Calculated properties

[LAK on r²SCAN geometries] amorphous form of InGaZnO₄, O atom (neighbours Ga at 1.93 Å (which has 4 O), Zn at 2.04 Å (4 O), In at 2.07 Å (5 O), In at 2.45 Å (3 O); 3.47 Å from the defect) at an O vacancy holding one H (charge -1; as H on metal; the missing O was bonded to 1 Ga and 2 Zn; nearest metals Ga at 1.8 Å, Zn at 2.1 Å, In at 2.5 Å, Zn at 3.0 Å and Zn at 3.4 Å) (remark: such values missed their lab check; a learned potential made the glass; metals trap two of the electrons, and in HSE06 such forms are almost never as stable as charge +1; includes a lasting rearrangement of the glass): C_Q (e²qQ/h) of ¹⁷O = -1.97 MHz, quadrupolar asymmetry parameter ηQ = 0.69